PBE0 run on hexagonal Rb2AgCuTe2 (space group P-6m2), in the unit cell of K2AgCuTe2 finished: computed minimum direct energy gap = 2.184 eV
DFT (PBEsol) run on tetragonal W5Mo4 (space group I4/mmm), at p = 5 GPa finished: atomic volume = 15.3 A^3/atom
DFT-LDA run on rhombohedral BeHgMg2S4 (space group R3m) finished: hole conductivity effective mass (directional harmonic mean) = 0.474 m₀
r2SCAN meta-GGA run on rhombohedral Sr4Te3 (space group R-3m), at p = 2 GPa finished: frequency of the lowest Γ-point optical mode (negative values denote imaginary frequencies) = 41.97 1/cm
PET-MAD-S 1.6 (machine-learned potential) run on trigonal Mo2IrAl9 (space group P312) (remark: without LO-TO splitting) finished: highest Γ-point phonon frequency = 375 1/cm
PET-OMat-S (machine-learned potential) run on Mg3BN3 (space group P4/mmm) (remark: without LO-TO splitting) finished: highest Γ-point phonon frequency = 1720 1/cm
PBE0 run on LiSb3O4Cl2 (space group Amm2), +3% biaxial strain in the (100) plane finished: computed E_g = 3.59 eV
r2SCAN meta-GGA run on orthorhombic Sc2AlN3 (space group Pmmm) finished: frequency of the lowest Γ-point optical mode (negative values denote imaginary frequencies) = -60.89 1/cm
DFT (PBEsol) run on NaGaPH (space group P3m1) (remark: doubtful) finished: hole conductivity effective mass (directional harmonic mean) = 0.264 m₀
DFT (PBEsol) run on LaAg4Zn2 (space group I4/mmm) finished: electron-phonon resistivity at 300 K = 20.4 micro-ohm cm
DFT (PBEsol) run on wurtzite CdTe (space group P63mc), -0.75% biaxial strain in the (11-20) plane finished: strain energy = 0.754 meV/atom, ⟨σ_∥⟩ (tension positive) = -0.454 GPa
DFT-LDA run on tetragonal Mg3YZn4 (space group P4/mmm) finished: mean density of states in a window of roughly ±0.2 eV centred on E_F = 0.433 states/eV per atom
HSE06 hybrid DFT run on triclinic ZnGaAlSO3 (space group P1) finished: crystallographic density D_x = 4.012 g/cc, average nearest-neighbor distance = 1.880 Å, a-axis lattice constant = 4.614 Å, b = 4.800 Å, unit-cell parameter c = 5.342 Å, mean S–neighbor distance (3 nearest neighbors) = 2.287 Å
MACE-MPA-0 (machine-learned potential) run on rhombohedral ZnAl4P4S (space group R3m), in the unit cell of ZnGa4P4S finished: frequency of the lowest Γ-point optical mode (negative values denote imaginary frequencies) = 59.10 1/cm
r2SCAN meta-GGA run on tetragonal MgPb2S2Se (space group I4/mmm) finished: strong-absorption onset (α = 10 μm⁻¹) = 2.374 eV, R(589 nm) = 34.93 %, index of refraction at 589 nm = 3.871, index of refraction at 193 nm = 1.417, optical constant k at λ = 193 nm = 1.926
PET-OMat-S+D3(BJ) (machine-learned potential) run on cubic CsKSe (space group F-43m) (remark: without LO-TO splitting) finished: highest Γ-point phonon frequency = 101 1/cm
DFT (PBEsol) run on rhombohedral Na2LaTlI6 (space group R3) finished: compression modulus = 13 GPa
HISS run on tetragonal NbRh (space group P4/mmm) finished: mean density of states in a window of roughly ±0.2 eV centred on E_F = 0.665 states/eV per atom, average electron speed at the Fermi level = 7.361 10⁵ m/s
HSE06+D3(BJ) run on 2H-SnS2 (space group P-3m1), -1.5% biaxial strain in the (0001) plane finished: computed E_g = 2.33 eV [observed: SnS2 (P-3m1): band gap = 2.1 eV (n-type)]
r2SCAN+D3(BJ) run on trigonal Hf2Se3Te (space group P3m1), ε_[1-100] = -2.25%, uniaxial finished: computed E_g = 0.00 eV
DFT (PBEsol) run on Cs4AuCuAs2 (space group C2/m), -0.75% uniaxial strain along [100] finished: frequency of the lowest Γ-point optical mode (negative values denote imaginary frequencies) = 35.47 1/cm
r2SCAN+D3(BJ)-ATM run on AgIrS2 (space group P-3m1) finished: atomic volume = 17.3 A^3/atom
r2SCAN meta-GGA run on tetragonal silicon arsenide (space group I4mm) finished: crystallographic density D_x = 4.622 g/cc, average nearest-neighbor distance = 2.412 Å, a-axis lattice constant = 3.579 Å, unit-cell parameter c = 5.778 Å, mean distance between the silicon site and the 5 closest atoms = 2.543 Å [observed: SiAs (C2/m): density = 3.76 g/cm³]
HSE06 hybrid DFT run on tetragonal BSi2P (space group I-42d), at p = 2 GPa finished: a-axis lattice constant = 4.933 Å, unit-cell parameter c = 9.797 Å, crystallographic density D_x = 2.730 g/cc, average nearest-neighbor distance = 2.070 Å, shortest bond length from B to its first coordination sphere = 2.000 Å, first-shell B bond distance (max.) = 2.000 Å